Computed values

a Si vacancy with added 4 H near the interface of pseudomorphic Si0.75Ge0.25 on Si(001) (3.4 Å into the Si from interface 1) was studied in r2SCAN meta-GGA (remark: one site in one model; a nearby site is lower; a lower state of another sort isn't counted; not checked against measurements), where its energy released on binding 4 free H atoms at constant charge 0 equals 12.26 eV and its binding energy vs. 4 free H atoms (bound if > 0), Fermi energy at the valence-band maximum of Si0.75Ge0.25 equals 12.26 eV.
a C vacancy with added 4 H near the interface of nitrided SiO2 on the polar faces of 4H-SiC (3.8 Å into the 4H-SiC from interface 1, the Si face, (0001), of 4H-SiC against nitrided SiO2) was studied in HISS (remark: one site in one model; not checked against measurements), where its energy released on binding 4 free H atoms at constant charge +2 equals 7.96 eV, its energy released on binding 4 free H atoms at constant charge +1 equals 7.84 eV, its energy released on binding 4 free H atoms at constant charge 0 equals 9.77 eV, its binding energy (positive if bound) relative to 4 free H atoms (Fermi level at the VBM of 4H-SiC) equals 7.96 eV, its binding energy (positive if bound) relative to 4 free H atoms (Fermi level at mid-gap of 4H-SiC) equals 9.65 eV and its binding energy (positive if bound) relative to 4 free H atoms (Fermi level at the CBM of 4H-SiC) equals 8.38 eV.
Within r2SCAN meta-GGA, V_Si with 4 H atoms added, near the interface of Si4O5N2 on Si(001) (3.4 Å into the Si from interface 1) (remark: one site in one model; a nearby site is lower; a lower state of another sort isn't counted; not checked against measurements) is found to have a binding energy vs. 4 free H atoms (bound if > 0), Fermi energy at the conduction-band minimum of Si of 12.50 eV.